## MoVS3Se (Cm), sheet, 2 layers
r²SCAN+D3(BJ) results
average nearest-neighbour interatomic distance: 2.375 Å
thickness d from the bottommost to the topmost atom: 9.281 Å
mean spacing of neighbouring layers: 6.138 Å